Computed values

[HSE06 at r²SCAN's lattice] beta-gallium(III) oxide, Oᵢ–Hᵢ center, charge state -1, C1 symmetry, close to Cs: bond length r(H–O) in the defect centre = 0.990 angstrom, H···O distance from the defect H atom to the nearest acceptor it points toward = 1.339 angstrom
[optB88-vdW//rev-vdW-DF2] decomposition of adsorbed cyclo[C(CH₂CH₃)(SiH₂)CHCHCHCH] to surface-bound ethylcyclopentadienyl and SiH₂ on the silicon-terminated (011) face of IrSi (lattice constants b < a < c) (remark: not checked against measurements): reaction energy relative to isolated adsorbed species, without coadsorbate interactions = 0.00 eV
[rev-vdW-DF2] SiF3 adsorbed on Mo(111) (remark: this method missed its lab check): formation energy (gas-phase references: HF, SiH₄, H₂) = -5.58 eV
[r²SCAN + a wind-force scattering model] cubic W (tungsten) (space group #229), jump of one solute Ir atom into a neighboring W vacancy, jump distance 2.74 Å, fractional displacement (0.5, 0.5, 0.5) (remark: this method missed its lab check; its sign is often wrong in transition metals): wind effective charge–resistivity product K for current along the hop direction (negative if the atom is pushed with the electrons) = -455 μΩ cm
[HSE06 on r²SCAN geometries] amorphous indium gallium zinc oxide with an atomic ratio of In:Ga:Zn = 4:1:1, O atom (bonded to 2 In and 1 Ga; to 2 In and 2 Ga without the defect; 3.24 Å from the defect) at an O vacancy (charge 0; the missing O was bonded to 2 In and 1 Ga; nearest metals In at 1.6 Å, In at 1.8 Å, Ga at 2.8 Å, In at 3.2 Å and In at 3.9 Å) (remark: such values missed their lab check; a learned potential made the glass; includes a lasting rearrangement of the glass): C_Q(¹⁷O) = 4.97 MHz
[PBEsol (partly with r²SCAN force constants) + Boltzmann transport (3- and 4-phonon and isotope scattering)] 4H-SiC (space group P63mc), 4H polytype, averaged over directions (remark: not checked against measurements): LTC at 300 K with a 20 nm boundary MFP = 31.5 W/(m K), LTC at 300 K with a 100 nm boundary MFP = 91.8 W/(m K), LTC at 300 K with a 1000 nm boundary MFP = 231 W/(m K)
[r²SCAN ΔSCF on r²SCAN+rVV10 geometries] α-cristobalite SiO₂(101) with 4.9 Q³ silanols/nm², C atom (in C13H17Hf; bonded to 3 C and Hf; one of 2 alike) of the adsorbed product of the step O-H* + Hf(MeCp)2Me(OMe) → O-Hf(MeCp)2Me* + MeOH, adsorbed at an areal density of 0.61/nm² (remark: not checked against measurements; the product may have lower forms): core-level C 1s binding-energy shift (relative to C bonded to 3 C and Hf in gaseous Hf(MeCp)2Me(OMe)) = 0.26 eV, initial-state part of the C 1s shift (relative to C bonded to 3 C and Hf in gaseous Hf(MeCp)2Me(OMe)) = 0.79 eV, final-state (screening) part of the C 1s shift (relative to C bonded to 3 C and Hf in gaseous Hf(MeCp)2Me(OMe)) = -0.53 eV
[CCSD(T)//ωB97X-D3(BJ)] gas-phase ion-pair formation e⁻ + NHMe → CH3⁺ + NH⁻ + e⁻, parent molecule: methylaminyl radical (remark: not checked against measurements): thermochemical threshold at 0 K = 12.75 eV